Computed values

| Formula | Case | Functional | Remark | Binding energy of the reactant on the surface before reaction (negative if bound) [eV] | E(product) − E(separated reactants) [eV] |
|---|---|---|---|---|---|
| Si(111) with one H bonded to every outermost Si atom | etch step (*Si)3SiH + HBr(g) → (*Si)2SiHBr + *SiH (HBr breaking the Si-Si back bond), A = 1.15 nm² per surface cell | r2SCAN+rVV10 | not checked against measurements | -0.13 | -0.03 |